Simulation summary

1. cubic CdSe [F-43m, #216], +2% strain along [110], no Poisson relaxation: mBEEF total energy per atom referenced to zero strain 1.970 meV atom⁻¹, applied uniaxial stress (σ > 0 for tension) 1.516 GPa
2. Mo₄STe₇ [P3m1, #156], -2% strain applied along the [0001] axis: rVV10 total energy per atom referenced to zero strain 1.733 meV atom⁻¹, applied uniaxial stress (σ > 0 for tension) -1.143 GPa